According to rVV10, NbSnSSe3 (P3m1, no. 156) has a N(E) within ~0.2 eV of EF of 0.675 states/eV per atom.
At the DFT (LDA) level, LaAuAl (P-62m, no. 189) shows a N(E) within ~0.2 eV of EF of 0.494 states/eV per atom.
At the hybrid DFT (HSE06) level, Zr2V3Ir (R-3m, no. 166) shows a formation enthalpy of -0.5 eV/atom.
At the DFT (r2SCAN) level, HfGe5N8 (I-4) shows a cell volume per atom of 12 Å^3/atom.
At the PET-OMat-S (machine-learned potential) level, Ti6ZnAs2 (P-62m) (remark: without LO-TO splitting) shows a highest-frequency Γ mode without LO–TO splitting of 314 cm⁻¹.
At the DFT (r2SCAN) level, zinc-blende Si0.5Ge0.5 (under an applied pressure of 4.5 GPa) shows a cell volume per atom of 20 Å^3/atom.
According to DFT (r2SCAN), Ag5Cu3 (P4/mmm, no. 123) (under uniaxial strain of +0.75% in the [110] direction) has a lowest ω_opt(Γ) (< 0 if imaginary) of 49.70 cm⁻¹.
At the PBEsol+DMFT level, Mo2IrZn (P4/mmm, no. 123) shows a largest long-lived d-shell local moment in the paramagnetic state of 0.125 μ_B, a largest instantaneous d-electron local moment of 1.760 μ_B and a quasiparticle mass enhancement of 1.095.